Crystal; Case; Method; Remark; Adsorption energy (negative if bound) [eV]
NbCl5 adsorbed on Si-terminated NbSi2(10-12) precovered with 5.2 I per nm²; 1.53 nm² cell; rev-vdW-DF2; this method missed its lab check on clean surfaces; -0.78